Calculated properties

* cubic W₃Re(310) slab [Pm-3n]: r2SCAN meta-GGA surface energy per unit area 3.6 J/m²